Calculated properties

compound  system  theory  remark  log10 of the surface reaction rate constant relative to the adsorbed state, k in s⁻¹, T = 250 °C
amorphous SiO2 with 4.1 OH per nm²  reaction O-H* + RuCp2 → O-Ru(C5H5)* + CpH (RuCp2 = bis(cyclopentadienyl)ruthenium) at a full inhibitor layer of butylphosphonic acid (bound by BuPO3H2 + OH* → PC4H10O3* + H2O; 3.4 per nm²), 1.45 nm² cell, gas at 10 Pa  transition-state theory on ωB97M-V//r2SCAN+rVV10  not checked against measurements; a structure isn't fully relaxed; from a constrained structure, not a true saddle; one patch of a glass that a learned potential made; the slab has a lower form; with estimated vibrations  -55.5
amorphous Si$_{3}$N$_{4}$ with surface densities of 4.3 NH$_{2}$ and 4.3 NH per nm²  reaction Mo(CO)6 → MoC6O6(NH2)* (in which the surface's Si-N bond parts, with what it took from the surface in brackets) at a full inhibitor layer of trichloro(propyl)silane (bound by Si(nPr)Cl3 + H* → SiC3H7Cl2* + HCl; 2.6 per nm²), less one molecule per cell,, at a gas pressure of 10 Pa, in a 1.16 nm² simulation cell  transition-state theory on HSE06-D3(BJ)//r2SCAN+rVV10  not checked against measurements; from a constrained structure, not a true saddle; its edge-sharing tetrahedra may be unusually reactive; one patch of a glass that a learned potential made; the slab has a lower form; with estimated vibrations  -7.4